I-precovered Ru(0001) (4.9 I per nm²) with adsorbed C2H5, 1.02 nm² cell / r2SCAN+rVV10//rev-vdW-DF2 (remark: the same calculation in rev-vdW-DF2 missed its lab check on clean surfaces) / formation energy (against CH4(g) and H2(g)): 1.50 eV / change in adsorption energy from the clean surface (positive if weaker): 0.78 eV